DFT results

## nickel gold antimonide (NiAu₂Sb₆) [P3̄1m], (112̄0) face, 10.2 Å film
DFT (PBEsol) results
surface formation energy: 0.7 J/m2

## Sc3P [Pnma]
SCAN+rVV10 results
DOS within ~0.4 eV of EF: 0.909 states/eV per atom

## CsCl-type LaTl, neutral B at an interstitial site, 32-atom cell
DFT (r2SCAN) results
maximum atomic displacement in the host lattice: 0.306 Å

## Zr5Sb3 [P63/mcm], neutral Zr vacancy (5-fold site), 32-atom cell, Zr-rich
DFT (PBEsol) results
E_form: 1.3 eV